Simulation summary

orthorhombic lead(II,IV) oxide (space group Pbam, no. 55), phosphorus on the lead site (site 1 of 2), 1 out of 12 by PBEsol (remark: doubtful) → total spin magnetic moment of the cell 0.333 μ_B, largest single-site spin moment (m_max) 0.057 μ_B
orthorhombic silver trifluoride(1 0 0) (space group Pnma, no. 62), 8.6 Å thick layer by WC (remark: doubtful: it includes the strain energy of another functional's geometry) → surface formation energy 0.42 J/m2
RbSbTe2 (space group R3m) by TASK → reciprocal of the direction-averaged inverse hole effective mass 0.987 m0
Ca2Cu2AsSb (space group P-6m2), neutral H interstitial, 24-atom cell by r2SCAN+SOC (remark: doubtful: the average over energy may be far from the value at the Fermi level itself, and can even change the other way) → N(E) within ~0.4 eV of EF 0.139 states/eV per atom